Task: estimate the RPBE on r²SCAN geometries result for Cr at the Ru position (Cr_Ru) in Ru2Al3 in I4/mmm (remark: not checked against measurements).
Answer: solution energy of Cr relative to bulk Cr and bulk Ru 1.35 eV

Q: What does optB86b-vdW on r²SCAN geometries give for Li on Os's site in OsAl in Pm-3m (rich limits set by the pure elements or spontaneous vacancies, ignoring other compounds) (remark: not checked against measurements)?
A: The Li impurity formation energy in the Os-rich limit, referenced to bulk Li is 0.34 eV and the Li impurity formation energy in the Al-rich limit, referenced to bulk Li is -0.39 eV.

Q: What does r2SCAN give for Ta at the Mo position (Ta_Mo) in MoC in P-6m2 (remark: not checked against measurements)?
A: The solution energy of Ta relative to bulk Ta and bulk Mo is -0.27 eV.

Q: What does RPBE on r²SCAN geometries give for Re on Al's site in NiAl in Pm-3m (remark: not checked against measurements)?
A: The solution energy of Re relative to bulk Re and bulk Al is 2.54 eV.

Task: estimate the r2SCAN result for a Rh interstitial defect (Rh_i) in TiN in Fm-3m (remark: not checked against measurements).
Answer: solution energy of Rh relative to bulk Rh 9.43 eV

Task: estimate the PBEsol on r²SCAN geometries result for an extra Ta atom in amorphous Si2N2O (charge +2, Fermi level at mid-gap, mean over cells' lowest sites) (remark: not checked against measurements; a learned potential made the glass; the guest binds to a flaw of the glass in some cells; this method may prefer other sites).
Answer: solution energy relative to bulk Ta 3.03 eV and dissolution energy with respect to a free Ta atom -5.90 eV

Q: What does PBEsol on r²SCAN geometries give for a Sn interstitial defect (Sn_i) in MoP in P-6m2 (remark: not checked against measurements; it pushes an atom of P off its site)?
A: The solution energy of Sn relative to bulk Sn is 7.49 eV.

Task: estimate the r2SCAN result for Y at the Pd position (Y_Pd) in Pd2Si in P-62m (lowest-energy inequivalent site) (remark: not checked against measurements).
Answer: solution energy of Y relative to bulk Y and bulk Pd -0.56 eV

Task: estimate the r2SCAN result for Au at the Al position (Au_Al) in NbAl3 in I4/mmm (lowest of the nonequivalent sites, elemental-reference or zero-vacancy-energy bounds for the rich limits, equilibrium with other compounds disregarded) (remark: not checked against measurements).
Answer: Au impurity formation energy in the Nb-rich limit, referenced to bulk Au -0.24 eV and Au impurity formation energy in the Al-rich limit, referenced to bulk Au 0.40 eV

Q: What does PBEsol on r²SCAN geometries give for In at the N position (In_N) in TaN in P-62m (remark: not checked against measurements; may not be converged with the cell's size)?
A: The heat of solution of indium (references: bulk In, N2) is 11.71 eV.

Task: estimate the r2SCAN result for Pd at the Ta position (Pd_Ta) in TiTaN2 in I41/amd (alloy with an ordered atomic arrangement) (remark: not checked against measurements).
Answer: solution energy of Pd relative to bulk Pd and bulk Ta 3.08 eV

Task: estimate the PBEsol on r²SCAN geometries result for Pd at the N position (Pd_N) in NbN in P-6m2 (remark: not checked against measurements).
Answer: heat of solution of palladium (references: bulk Pd, N2) 9.29 eV

Q: What does PBE0-D3(BJ) on r²SCAN+rVV10 geometries give for one N2 molecule in amorphous Y2Si2O7 (at one cell's lowest site, centred 2.47 Å from the nearest atom of the undisturbed glass, closest contact N to O 2.54 Å) (remark: not checked against measurements; a learned potential made the glass)?
A: The incorporation energy E_inc (free-gas reference, negative means bound) is 0.32 eV.

Task: estimate the RPBE on r²SCAN geometries result for Fe at the W position (Fe_W) in WSi2 in I4/mmm (element-rich limits at μ_i = μ_i(pure element) or where a vacancy formation energy reaches zero, other compounds neglected) (remark: not checked against measurements; may not be converged with the cell's size).
Answer: Fe impurity formation energy in the W-rich limit, referenced to bulk Fe 0.93 eV and Fe impurity formation energy in the Si-rich limit, referenced to bulk Fe 0.02 eV

Task: estimate the r2SCAN result for interstitial Rh in Ti5Si3 in P63/mcm (remark: not checked against measurements).
Answer: solution energy of Rh relative to bulk Rh 0.26 eV

Q: What does PBEsol on r²SCAN geometries give for Re at the Sc position (Re_Sc) in ScAl in Pm-3m (remark: not checked against measurements)?
A: The solution energy of Re relative to bulk Re and bulk Sc is 1.89 eV.

Task: estimate the optB86b-vdW on r²SCAN geometries result for Bi at the C position (Bi_C) in TiC in Fm-3m (element-rich limits at μ_i = μ_i(pure element) or where a vacancy formation energy reaches zero, other compounds neglected) (remark: not checked against measurements).
Answer: Bi impurity formation energy in the Ti-rich limit, referenced to bulk Bi 7.15 eV and Bi impurity formation energy in the C-rich limit, referenced to bulk Bi 8.01 eV

Q: What does rev-vdW-DF2 on r²SCAN+rVV10 geometries give for one triplet O2 molecule in amorphous Zr2Al2O7 (at one cell's lowest site, centred 1.73 Å from the nearest atom of the undisturbed glass, closest contact O to O 2.46 Å) (remark: not checked against measurements; a learned potential made the glass; bonds of the glass change; the search can miss sites where the gas takes an electron or reacts)?
A: The incorporation energy E_inc (free-gas reference, negative means bound) is 0.69 eV.

Q: What does RPBE on r²SCAN geometries give for Mn at the Mo position (Mn_Mo) in Mo3Si in Pm-3n (element-rich limits at μ_i = μ_i(pure element) or where a vacancy formation energy reaches zero, other compounds neglected) (remark: not checked against measurements)?
A: The Mn impurity formation energy in the Mo-rich limit, referenced to bulk Mn is 0.47 eV and the Mn impurity formation energy in the Si-rich limit, referenced to bulk Mn is 0.07 eV.

Q: What does PBEsol on r²SCAN geometries give for Ge at the Al position (Ge_Al) in PtAl2 in Fm-3m (remark: not checked against measurements)?
A: The solution energy of Ge relative to bulk Ge and bulk Al is 0.59 eV.

Task: estimate the r2SCAN result for Au at the Si position (Au_Si) in Ti3SiC2 in P63/mmc (remark: not checked against measurements).
Answer: solution energy of Au relative to bulk Au and bulk Si 0.76 eV

Q: What does r2SCAN give for amorphous Ta2O5 with one added Co atom (net charge +3, Fermi energy at midgap, cell average over ground-state sites) (remark: not checked against measurements; a learned potential made the glass)?
A: The solution energy relative to bulk Co is 0.10 eV and the dissolution energy with respect to a free Co atom is -4.53 eV.

Q: What does PBEsol on r²SCAN geometries give for Bi on Si's site in Ni3Si in Pm-3m (rich limits set by the pure elements or spontaneous vacancies, ignoring other compounds) (remark: not checked against measurements)?
A: The Bi impurity formation energy in the Ni-rich limit, referenced to bulk Bi is 1.24 eV and the Bi impurity formation energy in the Si-rich limit, referenced to bulk Bi is 3.35 eV.

Q: What does r²SCAN+rVV10 on rescaled r²SCAN geometries give for a Br interstitial defect (Br_i) in W in Pm-3n (most favorable position, Br 5-fold coordinated by W, with respect to Br in gaseous Br2) (remark: not checked against measurements)?
A: The dissolution energy neglecting zero-point vibrations is 9.07 eV and the solution energy including r2SCAN zero-point energy is 9.12 eV.

Task: estimate the RPBE on rescaled r²SCAN geometries result for interstitial S in TiAlN2 in I41/amd (most stable site, S taken from S2 gas) (remark: not checked against measurements; the small cell strains the interstitial, raising its energy).
Answer: dissolution energy neglecting zero-point vibrations 5.32 eV and solution energy including r2SCAN zero-point energy 5.38 eV

Task: estimate the r2SCAN result for a F interstitial defect (F_i) in NiSi2 in Fm-3m (most favorable position, F surrounded by 8 Si and 6 Ni atoms, supplied by HF decomposition with H2 evolution) (remark: not checked against measurements).
Answer: dissolution energy neglecting zero-point vibrations 2.53 eV and ZPE-corrected solution energy 2.45 eV

Task: estimate the PBEsol on r²SCAN geometries result for Au on Al's site in Mo3Al in Pm-3n (rich limits set by the pure elements or spontaneous vacancies, ignoring other compounds) (remark: not checked against measurements).
Answer: Au impurity formation energy in the Mo-rich limit, referenced to bulk Au 0.55 eV and Au impurity formation energy in the Al-rich limit, referenced to bulk Au 1.50 eV

Task: estimate the DD-PBE0 on r²SCAN geometries result for an Ag-atom interstitial in amorphous SiCN:H film material with hydrogen concentration of 39 at.% (net charge +1, Fermi energy at midgap, cell average over ground-state sites) (remark: not checked against measurements; the glass is a bond-switching model; the glass settled further in some cells).
Answer: dissolution energy with respect to a free Ag atom -0.47 eV

Q: What does RPBE on r²SCAN geometries give for Sc on Ni's site in NiSi in Pnma (rich limits set by the pure elements or spontaneous vacancies, ignoring other compounds) (remark: not checked against measurements)?
A: The Sc impurity formation energy in the Ni-rich limit, referenced to bulk Sc is 1.90 eV and the Sc impurity formation energy in the Si-rich limit, referenced to bulk Sc is 0.97 eV.

Q: What does PBEsol on r²SCAN geometries give for amorphous SrTiO3 with one added Rh atom (net charge -1, Fermi energy at midgap, cell average over ground-state sites) (remark: not checked against measurements; a learned potential made the glass)?
A: The solution energy relative to bulk Rh is 3.12 eV and the dissolution energy with respect to a free Rh atom is -3.55 eV.

Q: What does PBEsol on r²SCAN geometries give for Be at the Al position (Be_Al) in Al3Sc in Pm-3m (element-rich limits at μ_i = μ_i(pure element) or where a vacancy formation energy reaches zero, other compounds neglected) (remark: not checked against measurements)?
A: The Be impurity formation energy in the Al-rich limit, referenced to bulk Be is 0.71 eV and the Be impurity formation energy in the Sc-rich limit, referenced to bulk Be is 0.07 eV.

Task: estimate the r2SCAN result for interstitial F in Nb in Im-3m (most stable site, F next to 6 Nb, F taken from HF with release of H2) (remark: not checked against measurements).
Answer: dissolution energy neglecting zero-point vibrations 0.48 eV and ZPE-corrected solution energy 0.42 eV